First-principles data

Compound	Case	Theory	Remark	Isotropic hyperfine coupling constant of ¹⁷⁷Hf [MHz]	¹⁷⁷Hf dipolar HFC A_dip (A∥ = A_iso + 2A_dip) [MHz]
baddeleyite-type HfO2	Ca-Cu pair (Ca_{Hf}–Cu_{i}), charge +2, spin 1/2, about C1 symmetry, nucleus: Hf with 7 O at 2.07 to 2.18 Å, 2.07 Å from the atom with the most spin	DD-PBE0 on HSE06 geometries	the isotropic part lacks core polarization	-21.2	0.84